First-principles data

crystal	case	functional	remark	Bader charge of that N [e]
N on O's site in amorphous Ga-Zn oxide (Ga:Zn = 1:1)	charge 0, with N bonded to Ga at 1.91 Å, Ga at 1.95 Å, Zn at 1.97 Å, Zn at 2.43 Å	r²SCAN	a learned potential made the glass	-1.21
N_O in amorphous In-Zn oxide (In:Zn = 1:2)	charge 0, with N bonded to Zn at 1.95 Å, In at 2.19 Å, In at 2.21 Å, Zn at 2.41 Å	r²SCAN	a learned potential made the glass	-1.15